Simulation summary

Formula	Case	Method	Remark	Mean bond length of Sb [Å]	Shortest bond of Sb [Å]	Effective coordination number of Sb	Largest displacement of Sb from its ideal site [Å]	Mean bond length of Mg [Å]	Shortest bond of Mg [Å]
rutile TiO2 with 4 Mg for Ti and 8 Sb for Ti in 12 formula units	lowest arrangement found, stress-free, space group P42/mnm	r²SCAN+rVV10	not checked against measurements	1.989	1.981	6	0.01	2.047	2.035